First-principles data

Pd2Cu3Ga8 (010) surface (Cmmm), slab thickness = 12.3 Å | r2SCAN+SOC (remark: doubtful: it includes the strain energy of another functional's geometry) | surface energy 1.15 J/m²